DFT results

At the HSE06 hybrid DFT level, Ba5Sr3Ca2Zn2 [I4mm] (I4mm order with 29% unlike pairs) (remark: doubtful: it includes the strain energy of another functional's geometry) shows a ΔE relative to the Imm2 configuration of 12.28 meV per atom. According to MACE-MPA-0 (machine-learned potential), Ta6CoC3S6 [C2/m, no. 12] has a volume per atom of 14.7 Å³ per atom. At the HSE06 hybrid DFT level, YRu [Pm-3m] shows a bulk modulus B of 121 GPa. At the DFT (PBEsol) level, PtRu5Al6 [Cmmm] (on the lattice of PtNi5Al6) shows a mean density of states in a window of roughly ±0.4 eV centred on EF of 0.510 states/eV per atom. At the DFT (PBEsol) level, MgVBr6 [R-3, no. 148] (+3% biaxial strain parallel to (0001)) shows a mean density of states in a window of roughly ±0.2 eV centred on EF of 0.627 states/eV per atom, a spin polarisation of the electronic states near the Fermi level of 99.98 %, a maximum site-projected spin moment of 1.206 Bohr magnetons, an E_strain of 5.921 meV per atom and a half-trace of the in-plane stress tensor (compression negative) of 1.163 GPa. According to r2SCAN meta-GGA, Sn3Zn2Te5 [R-3m, no. 166] has a volume per atom of 28.5 Å³ per atom. At the BEEF-vdW level, LuZn4 [I4/mmm, no. 139] shows a mean density of states in a window of roughly ±0.2 eV centred on EF of 0.308 states/eV per atom. At the PBEsol+DMFT level, Cu2Co3PtAl2 [Pmmm] (on the lattice of Ir2Co3PtAl2) shows a largest lasting magnetic moment of any d shell in the paramagnetic regime of 1.375 Bohr magnetons, a largest unscreened (instantaneous) d-shell local moment of 1.752 Bohr magnetons and a mass enhancement m*/m of 3.503. At the r2SCAN meta-GGA level, Mn3NiAl4 [Pmmm, no. 47] shows a volume per atom of 13.3 Å³ per atom. At the HSE12s level, SrNiO3 [Pm-3m, no. 221] (remark: doubtful) shows a magnetic moment of 0.00 Bohr magnetons per atom. According to MACE-MPA-0 (machine-learned potential), Ta3PdPt2 [P4/mmm, no. 123] has a ΔEf of -0.54 eV per atom. At the r2SCAN meta-GGA level, MoPt5Cu4 [P4/mmm, no. 123] (+1% biaxial strain parallel to (001)) shows a volume per atom of 13.9 Å³ per atom. According to rev-vdW-DF2, Al6Te2Se3S [P3m1, no. 156] (-1% biaxial strain parallel to (0001)) has a volume per atom of 26.1 Å³ per atom. At the PET-MAD-S 1.6+D3(BJ) (machine-learned potential) level, LuHBrI [P-3m1, no. 164] shows a single-crystal elastic constant C44 of 9.37 GPa and a Voigt-Reuss-Hill Poisson ratio ν_VRH of 0.227. According to r2SCAN meta-GGA, MoRu8 [I4/mmm, no. 139] (using the MoNi8 cell parameters) has a mean density of states in a window of roughly ±0.2 eV centred on EF of 0.712 states/eV per atom. At the PBE+U level, Gd8Hf2CuSb5 [I422, no. 97] shows a magnetic moment of 3.94 Bohr magnetons per atom. At the DFT (PBEsol) level, UGeSe [I4/mmm] (+1% uniaxial strain along [001]) shows a unit cell dimension a of 3.900 Å, a c-axis lattice parameter of 16.21 Å, a volumetric mass density of 10.50 g/cm3, a mean nearest-neighbour (NN) spacing of 2.818 Å, a shortest Se nearest-neighbour distance of 2.848 Å and a longest Se bond length in the first coordination shell of 2.932 Å. When unstrained UGeSe (UGeTe type, I4/mmm) is measured, a = 3.932, c = 16.966 Å. When unstrained UGeSe (phase not stated) is measured, the density is 9.86 g/cm³ (tetragonal, calculated from lattice parameters). According to MACE-MPA-0 (machine-learned potential), Ba2As2O7 [C2/m, no. 12] has a ΔEf of -2.16 eV per atom. At the EV93 level, In4BN4As [R3m, no. 160] shows a calculated energy band gap of 0.00 eV. According to PET-OMat-S (machine-learned potential), La2Rh4FeP3 [P-4m2, no. 115] has a bulk modulus B of 147 GPa. At the HSE06 hybrid DFT level, Rh3Zn2Bi [P-3m1, no. 164] (remark: doubtful: it includes the strain energy of another functional's geometry) shows a ΔEf of -0.45 eV per atom. According to r²SCAN+rVV10, Ti5Si3Ge2 [Cm] (on the lattice of Sn5Si3Ge2) has a calculated energy band gap of 0.00 eV. At the PET-OMat-S (machine-learned potential) level, Mn3Pd4 [C2/m, no. 12] (remark: not the ground state) shows a lowest zone-center optical phonon frequency (negative if imaginary) of 93.23 1/cm. At the r2SCAN meta-GGA level, Mg2TaSe3 [P-3m1, no. 164] shows a volume per atom of 19.3 Å³ per atom. At the OFR2 level, RuAgCu2 [P2/m, no. 10] (+1.2% biaxial strain parallel to (001)) shows a mean density of states in a window of roughly ±0.2 eV centred on EF of 0.476 states/eV per atom, an average electron speed at the Fermi level of 4.755 10⁵ m/s, an E_strain of 4.542 meV per atom and a half-trace of the in-plane stress tensor (compression negative) of 4.323 GPa. At the r2SCAN meta-GGA level, LaSc2ZnN [P4/mmm, no. 123] shows a volume per atom of 20.1 Å³ per atom. According to HSE06 hybrid DFT, AlBiO3 [C2/m, no. 12] has a volumetric mass density of 7.736 g/cm3, a mean nearest-neighbour (NN) spacing of 1.927 Å, a unit cell dimension a of 9.676 Å, a unit-cell parameter b of 3.890 Å, a c-axis lattice parameter of 6.554 Å and a ∠(a, c) of the conventional cell of 98.73 °. Experimentally, AlBiO3 (perovskite, R3c) has a density of 8.201 g/cm³ (from unit-cell volume). At the DFT-LDA level, Ba2BiTaO6 [C2/m] (+1.5% uniaxial strain along [001], other dimensions held) shows an E_strain of 2.800 meV per atom and a uniaxial normal stress (compression negative) of 3.845 GPa. At the vdW-DF2 level, Ag8Sn [I4/mmm, no. 139] shows a volume per atom of 21.0 Å³ per atom. According to DFT (PBEsol), CrB-type MnB (+1% biaxial strain parallel to (001)) has a mean density of states in a window of roughly ±0.2 eV centred on EF of 0.592 states/eV per atom, an average electron speed at the Fermi level of 2.768 10⁵ m/s, a spin polarisation of the electronic states near the Fermi level of 16.49 %, a maximum site-projected spin moment of 1.636 Bohr magnetons, an E_strain of 2.502 meV per atom and a half-trace of the in-plane stress tensor (compression negative) of 5.129 GPa. According to HSE06 hybrid DFT, V3PdN [Pm-3m] has a calculated energy band gap of 0.00 eV. At the rev-vdW-DF2 level, Sr3Bi2Se6 [R-3m, no. 166] (uniaxial strain ε = +1.2% along [1-100]) shows a direction-averaged hole mass mh (harmonic mean) of 0.565 m_0, an E_strain of 0.731 meV per atom and a uniaxial normal stress (compression negative) of 0.684 GPa.